Computed values

| Formula | System | Functional | Remark | Initial-state chemical shift of the O 1s binding energy from its mean in the defect-free film [eV] | O 1s binding energy shift in the initial-state approximation, relative to the same atom without the defect [eV] |
|---|---|---|---|---|---|
| melt-quenched amorphous InGaZnO<sub>4</sub> (quench rate 270 K/ps) | O atom (bonded to 1 In and 3 Zn; 2.73 Å from the defect) at an O vacancy holding one H (charge +1; as H on metal; the missing O was bonded to 1 In and 3 Zn; nearest metals Zn at 1.9 Å, Zn at 1.9 Å, Zn at 2.3 Å, In at 2.4 Å and Ga at 3.6 Å) | r2SCAN | not checked against measurements; a learned potential made the glass; without the cell's charged background, about 0.2 eV higher per unit of positive charge; with the core hole its sign may differ | 0.74 | 0.51 |